First-principles data

## Ti$_2$WS$_5$Te (space group P3m1)
HSEsol results
net spin moment: 0.07 μB per atom

## TiGeO$_4$ (space group Cmmm)
PET-OMAD-S (machine-learned potential) results
average lattice thermal conductivity at 300 K: 19.44 W/m-K
mean κ$_{lat}$ of the monoisotopic crystal at T = 300 K: 19.76 W/m-K